DFT results

## Na<sub>2</sub>PtS<sub>3</sub> (space group C2/m, monoclinic)
hybrid DFT (HSE06) results
computed band gap: 2.02 eV

## Y<sub>4</sub>Ge<sub>5</sub>Si<sub>2</sub> (space group P2/m, monoclinic)
hybrid DFT (HSE06) results
computed band gap: 0.00 eV

## ZnNiTe<sub>3</sub>O<sub>8</sub> (space group C2, monoclinic)
r2SCAN+U results
computed band gap: 3.61 eV

## CsTaV<sub>2</sub>O<sub>8</sub> (space group P2<sub>1</sub>/m, monoclinic)
DFT (r2SCAN) results
computed band gap: 3.13 eV

## SrMnIrGe<sub>2</sub> (space group I-4m2, tetragonal)
hybrid DFT (HSE06) results
computed band gap: 0.00 eV

## RhPdPtSb (space group P4/nmm, tetragonal)
hybrid DFT (HSE06) results
computed band gap: 0.00 eV

## Y<sub>3</sub>MgCu<sub>4</sub> (space group R-3m, rhombohedral)
DFT (r2SCAN) results
computed band gap: 0.00 eV

## Sr3Ge2O7 (space group I4/mmm)
hybrid DFT (HSE06) results
computed band gap: 3.38 eV